DFT results

crystal & case & functional & remark & E$_B$(O 1s, with defect) − E$_B$(O 1s, same atom without defect) [eV] \\
\hline
SiO$_2$ on Si$_{0.75}$Ge$_{0.25}$(001) biaxially strained to the Si lattice constant & O atom (bonded to 2 Si at 1.64 Å with an angle of 133°; 2.3 Å from the defect's centre; 0.4 Å into the amorphous SiO2 from the interface) at a regular Si-Si bond (charge 0; 1.4 Å into the Si0.75Ge0.25 from the interface) in a stack & r2SCAN ΔSCF on HSE06 geometries & atoms' shifts narrowly missed their lab check; one small model of the interface; the alloy is an ordered stand-in; atoms move off their sites & 0.64 \\